Calculated properties

| Crystal | Space group | System | Method | Remark | Defect formation energy E^f for a mid-gap Fermi level [eV] | Preferred defect charge q with the electron chemical potential at mid-gap [e] |
|---|---|---|---|---|---|---|
| galena (PbS) | Fm-3m | Mg on Pb's site, with the pure elements as reservoirs | rev-vdW-DF2 with HSE06 band edges | not checked against measurements | -1.50 | 0.00 |
| Ge$_4$Se$_3$S | P$\bar{1}$ | Ir atom occupying a Ge lattice site, ordered alloy phase, 2i site with 1 S and 2 Se in the first coordination shell, ⟨d⟩ = 2.53 Å, atoms exchanged with pure-element reservoirs | r2SCAN+rVV10 with HSE06 band edges | not checked against measurements | 1.02 | -1 |